Compound	Space group	System	Functional	Magnetic moment on the Ag atom [μ_B]
Ni (nickel)	Fm-3m, cubic	Ag solute atom at the (111) surface, stepped (332) slab, no reconstruction, step type: B (close-packed, triangular microfacet), terrace width: 11.3 Å, coverage: 1 Ag per 7.3 Å of step, adatom site: terrace hcp	PBEsol	0.0